Q: What does r2SCAN give for a neutral Ge vacancy (site 1 of 3) in SnGe in P21 (24-atom cell, Sn-rich)?
A: The formation energy E_f is 1.93 eV.